DFT results

ordered Ca₀.₅Ba₀.₅Hf₀.₅Zr₀.₅O₃ (No. 6)
functional: TPSS
remark: doubtful: it includes the strain energy of another functional's geometry
mixing energy relative to CaBaHf₂O₆ and CaBaZr₂O₆ in the Amm2 structure: 0.638 meV per atom